Computed values

According to r2SCAN meta-GGA, Ir (Fm-3m) (in uniaxial strain normal to (100), lateral lattice held) (remark: past the first instability in r2SCAN) has a volume change (at 30% tensile strain) of 30.0 %.
According to r2SCAN on HSE06 geometries, Ti on Si's site in 4H-SiC (P63mc) (4H polytype, charge -1, spin 1/2, on the quasi-cubic site of Si, about C1 symmetry, nucleus: Si with 4 C at 1.83 to 1.90 Å, 3.13 Å from the atom with the most spin) (remark: not fully relaxed; sensitive to the k-mesh; rough, as it's sensitive to the k-mesh; the isotropic part lacks core polarization) has an isotropic ²⁹Si hyperfine coupling a of -37.9 MHz and an axial ²⁹Si hyperfine coupling b (A∥ = a + 2b) of -1.24 MHz.
According to PBE0-D3(BJ)/SMD//B3LYP-D4, acid attack by H3O⁺ on the phosphosilicate glass (PSG) model cluster SiF3-OPO(OH)2 in water with hydrolysis of the Si–O bond (3 additional explicit H₂O, etchant at 1 mol L⁻¹, associative reaction path) (remark: this method missed its lab check; the change with temperature is unreliable; probably too high, as the hydronium must stay beside the bond) has a log10 of the Eyring rate per bond in s⁻¹ (80 °C, 1 mol/L of etchant) of 7.3 and a log10 of the Eyring rate per bond in s⁻¹ (160 °C, 1 mol/L of etchant) of 6.2.
According to CCSD(T)-corrected RPA+rSE//r2SCAN+rVV10, aniline adsorbed on Si(111), with one H on each top Si atom (0.87 intact molecules per nm²) (remark: not checked against measurements; the cluster correction is less sure than usual) has an adsorption energy (negative if bound) of -0.39 eV.
According to r2SCAN-D4//ωB97X-D3(BJ), the reaction CoCl(OH)(g) + e⁻ → CoCl⁺(g) + OH(g) + 2e⁻ (remark: not checked against measurements) has a thermochemical threshold energy at 0 K of 12.87 eV.
According to BEEF-vdW on rev-vdW-DF2 geometries, an ordered monolayer of the thiol C8H18S (R-SH → RS* + H*, R = octyl, H* on a surface anion) on bare (10-10) surface of GaN (remark: not checked against measurements; a small difference, which magnifies errors) has a reaction energy per added molecule (on going from 2.43 to 3.04 per nm², negative if favourable) of -2.7 eV and a reaction energy per added molecule (on going from 3.04 to 4.06 per nm², negative if favourable) of -2.9 eV.
At the HSE06 hybrid DFT level, O_Cl in free-standing monolayer β-ZrNCl (remark: one charge is never the lowest in HSE06 (negative U); such values missed their lab check) shows a transition level above valence band (+1/0) of 1.34 eV, a transition level below conduction band (+1/0) of 1.55 eV, a transition level relative to the vacuum level (+1/0) of -6.09 eV, a transition level above valence band (0/-1) of 0.39 eV, a transition level below conduction band (0/-1) of 2.50 eV and a transition level relative to the vacuum level (0/-1) of -7.04 eV.
At the transition-state theory on ωB97M-V//r2SCAN+rVV10 level, bis(ethylcyclopentadienyl)ruthenium adsorbed on a full inhibitor layer of butylphosphonic acid (bound by BuPO3H2 + OH* → PC4H10O3* + H2O; 5.4 per nm²), less one molecule per cell, on amorphous Al2O3 film surface with an areal OH density of 7.2/nm² (10 Pa gas pressure, 1.11 nm² cell) (remark: not checked against measurements; one patch of a glass that a learned potential made; the reference layer relaxed to a lower form; the slab has a lower form; with estimated vibrations) shows a log10 of the equilibrium fractional coverage by the intact molecule, ignoring reactions (250 °C) of -5.3.
According to TASK on r2SCAN geometries, 3C-SiC (F-43m) with In on 1.56% of the C sites (7.6×10²⁰ cm⁻³) (periodic array of neutral dopants, at the undoped r2SCAN lattice, no spin-orbit coupling) (remark: not checked against measurements) has a theoretical mean energy of the minority-spin In p level in the gap (above the valence band edge) of 1.78 eV, a theoretical bottom of the minority-spin In p level in the gap (above the valence band edge) of 1.40 eV, a theoretical top of the minority-spin In p level in the gap (above the valence band edge) of 2.08 eV, a filling of the minority-spin In p level in the gap of 67 % and a share on In of the minority-spin In p level in the gap of 31 %.
At the transition-state theory on rev-vdW-DF2//r2SCAN+rVV10 level, the reaction O-H* + Zr(NMe2)4 → O-Zr(NMe2)3* + HNMe2 (Zr(NMe2)4 = tetrakis(dimethylamido)zirconium) on O-covered TiN(111) (1 ML O in the sites the next N layer would occupy), 1/3 of the O carrying H (10 Pa gas pressure, 0.93 nm² cell) (remark: this method missed its lab check on sticking probabilities; a lower, reacted state exists; from a constrained structure, not a true saddle; with estimated vibrations) shows a log10 of the net rate per site in s⁻¹, ignoring competing reactions (150 °C) of 4.2, a log10 of the net rate per site in s⁻¹, ignoring competing reactions (250 °C) of 4.1, a log10 of the net rate per site in s⁻¹, ignoring competing reactions (350 °C) of 4.1 and a log10 of the net rate per site in s⁻¹, ignoring competing reactions (450 °C) of 4.0.
At the PBE0-D3(BJ)//ωB97X-D3(BJ) level, gas-phase dissociative attachment (e + HfF2(NH3) → NH3 + HfF2⁻) (remark: not checked against measurements; the spin-orbit correction may lower a closed shell slightly too much) shows a thermochemical threshold energy at 0 K of 0.02 eV.
At the optB88-vdW//r2SCAN+rVV10 level, the reaction RuCpEt(CO)2 → Ru(C5H5)Et(CO)* + CO (RuCpEt(CO)2 = dicarbonyl(cyclopentadienyl)(ethyl)ruthenium) at a full inhibitor layer of acetic acid (bound by AcOH + NH2* → C2H3O2* + NH3; 4.3 per nm²), less one molecule per cell, on amorphous Si3N4 with 4.3 NH2 and 4.3 NH per nm² (1.16 nm² cell) (remark: not checked against measurements; its edge-sharing tetrahedra may be unusually reactive; one patch of a glass that a learned potential made; the slab has a lower form) shows a reaction energy (from the separated reactants to the adsorbed products) of 0.80 eV.
At the PBEsol (partly with r2SCAN force constants) + T-matrix and Boltzmann transport level, the P_In defect in bixbyite In2O3 (Ia-3, cubic) (indium site of C2 point symmetry, charge q = +2, scattering from mobile carriers omitted, [defect] = 1 × 10²⁶ m⁻³) (remark: the same calculation in r2SCAN missed its lab check on dopants that give free carriers; the defect's scattering is probably a little low) shows a mean phonon-defect scattering rate (0.5 THz) of 0.38 ns⁻¹, a mean phonon-defect scattering rate (1 THz) of 6.5 ns⁻¹, a mean phonon-defect scattering rate (1.5 THz) of 44 ns⁻¹, a mean phonon-defect scattering rate (2 THz) of 160 ns⁻¹, a mean phonon-defect scattering rate (3 THz) of 160 ns⁻¹ and a mean phonon-defect scattering rate (4 THz) of 140 ns⁻¹.
At the HSE06 ΔSCF on r2SCAN+rVV10 geometries level, a Cl atom (in AlCl; bonded to Al) of reacted AlCl (turned into AlClHO (with OH from the slab, on O and Si)) on low-cristobalite SiO2 (101) facet terminated by single silanols at 4.9/nm² (adsorbed at a surface density of 0.61 × 10¹⁴ per cm²) (remark: not checked against measurements; other products may be lower) shows a core-level Cl 2p3/2 binding-energy shift (relative to Cl bonded to Al in gaseous aluminium monochloride) of -0.69 eV.
According to HSE06 on r2SCAN+rVV10 geometries, a Pca2_1 Hf0.5Zr0.5O2 (100) slab in vacuum (6 cation layers) (alternating hafnium and zirconium planes, polar along c, strained +1.5% in both in-plane directions, both faces bare) (remark: not checked against measurements; it may have no barrier to the lower form; only metastable; the k-mesh can miss a band edge) has an ionisation energy (polarization's positive face) of 7.98 eV, an ionisation energy (polarization's negative face) of 8.15 eV, an electron affinity (polarization's positive face) of 3.03 eV, an electron affinity (polarization's negative face) of 3.20 eV and a theoretical band gap (counting any surface states) of 5.0 eV.
At the DFT (PBEsol) level, Au5 cluster on W(110) (non-reacted adsorption configuration) (remark: the same calculation in r2SCAN+rVV10 missed its lab check) shows an energy of the heaped or upright form less the flat-lying form of 0.77 eV.
At the r2SCAN meta-GGA level, Co2CaSi2 (I4/mmm, tetragonal) (remark: not checked against measurements) shows a share of the Fermi surface area (closed hole pockets) of 53 % and a share of the Fermi surface area (open sheets) of 47 %.
At the RPBE//rev-vdW-DF2 level, the formation of C2H2* and an adsorbed hydrogen atom from CH2CH* on silicon-terminated C49-type TiSi2(021) (Miller indices for a < c < b) shows an activation barrier from the adsorbed reactant of 0.90 eV.
According to LAK on r2SCAN geometries, an O atom (bonded to 1 In and 3 Zn; to 2 In and 2 Zn without the defect; 3.05 Å from the defect) at an O vacancy holding two H (charge 0; as two H on metals; the missing O was bonded to 3 In and 1 Zn; nearest metals In at 2.1 Å, Zn at 2.3 Å, In at 2.5 Å, In at 2.6 Å and Zn at 3.4 Å) in amorphous indium gallium zinc oxide with an atomic ratio of In:Ga:Zn = 1:1:2 (remark: such values missed their lab check; a learned potential made the glass; includes a lasting rearrangement of the glass) has a quadrupole coupling C_Q of ¹⁷O of -2.73 MHz.
According to r2SCAN meta-GGA, selenium-doped InP (F-43m) with a dopant concentration of 6.1×10²⁰ atoms/cm³ (3.12% of the phosphorus replaced) (neutral dopants in a periodic supercell, undoped r2SCAN+rVV10 lattice parameters) (remark: not checked against measurements; rough, as the carriers share unlike valleys) has a mean linear lattice strain if the cell were freed of 0.321 %, a linear lattice strain per dopant density of 5.23 Å³ and a theoretical change in the band gap from the dopants' lattice strain alone of -0.056 eV.
According to rev-vdW-DF2 with HSE06 band edges, the Na_Hf defect in HfO2 (Pca2_1, orthorhombic) (atoms exchanged with reservoirs of the pure elements) (remark: not checked against measurements) has a formation energy with Fermi level in mid gap of 6.28 eV and a most stable charge with Fermi level in mid gap of -3 e.
According to HSE06 on r2SCAN geometries, Cu_i in amorphous Ge2As3Se5 (charge state 0, averaged over cells) (remark: not checked against measurements; a learned potential made the glass; charge or spin leaves the guest in some cells; the guest binds to a flaw of the glass in some cells) has a barrier to migrate 10 Å from its lowest site of 0.81 eV.
According to HSE06 ΔSCF, a Si atom (bonded to 1 O at 1.65 Å and 3 Si at 2.38 to 2.50 Å; 1.3 Å from the defect's centre; 0.4 Å into the Si0.75Ge0.25 from the Si0.75Ge0.25/SiO2 interface at the channel's upper face) at an O vacancy (charge 0; at the Si0.75Ge0.25/SiO2 interface at the channel's upper face) in a stack of HfO2/SiO2 bilayer on (001)-oriented Si0.75Ge0.25 epitaxially strained to the Si lattice (remark: atoms' shifts narrowly missed their lab check; one small model of the interface; the alloy is an ordered stand-in; the frozen core made Si's shifts 12% too large in test molecules) has a core-level Si 2p binding-energy shift (relative to the same atom without the defect) of -0.61 eV.
At the RPBE level, atomic oxygen adsorbed on the clean (111) facet of Ag (adsorbate surface density 0.87 × 10¹⁸ m⁻²) shows a shortest bond from adsorbate O to surface Ag of 2.16 Å.
According to ωB97X-D3(BJ), gaseous BF(NH2)2⁺ (doublet, cation of: diaminofluoroborane) has a Hirshfeld charge on the B atom of 0.37 e, a Hirshfeld charge on the F atom of -0.11 e, a Hirshfeld charge on each amido ligand of 0.37 e, a Hirshfeld spin population on the B atom of -0.01, a Hirshfeld spin population on the F atom of -0.02 and a Hirshfeld spin population on each amido ligand of 0.51.
At the CCSD(T)//ωB97X-D3(BJ) level, dissociative electron capture by gaseous SiBrI to give SiI⁻ and atomic bromine (remark: not checked against measurements) shows a thermochemical threshold energy at 0 K of 2.02 eV.
At the r2SCAN meta-GGA level, a Ga atom (bonded to 5 O at 1.85 to 2.03 Å) in low-density a-InGaZnO4 (ρ = 4.75 g/cm³) (quenched sample no. 5, free of defects) (remark: such values missed their lab check; a learned potential made the glass) shows a quadrupole coupling C_Q of ⁷¹Ga of -12.3 MHz and a field-gradient asymmetry η of 0.48.
According to ωB97M-V with measured sublimation enthalpies, the reaction Ru(cod)(CO)3(g) + 8 O2(g) → Ru(s) + 8 CO2(g) + 3 CO(g) + 6 H2(g) (cod: 1,5-cyclooctadiene) (remark: this method missed its lab check) has a reaction enthalpy at 298 K of -31.69 eV.
According to B2GP-PLYP-D3(BJ)//ωB97X-D3(BJ), dissociative ionization of gaseous RuBr4 into RuBr3 + Br⁺ + 2 e⁻ by electron impact (remark: not checked against measurements) has a thermochemical threshold energy at 0 K of 14.10 eV.
According to HISS, H interstitial near the m-HfO2(001)/a-SiO2 interface (depth of 4.4 Å in amorphous SiO2 from interface 2, 1 O neighbor(s) in charge state +1, 1 Si neighbor(s) in charge state -1) (remark: one site in one model; a metastable level in HSE06; the same calculation in HSE06 missed its lab check) has a transition level above valence band of monoclinic HfO2 (0/-1) of 3.33 eV.
At the PBEsol on r2SCAN geometries level, slip by 1/2[110] on (001) in NbC (Fm-3m) (remark: not checked against measurements) shows a unstable stacking fault energy (relaxed only along the normal) of 2398 mJ/m².
According to PBE0-D3(BJ), the gas-phase reaction SnH3(NMe2) → SnH3 + NMe2 has a Sn-N distance to the leaving ligand in the reactant of 2.032 Å, a total Wiberg-Mayer bond order to the leaving ligand of 0.82, a relaxed force constant of the bond that breaks of 263 N/m, a Bader charge on the leaving ligand in the reactant of -0.54 e and an electronic dissociation energy to unrelaxed fragments of 252 kJ/mol.